## BaAuC8 (space group Pmmm)
r2SCAN+rVV10 results
K0: 117 GPa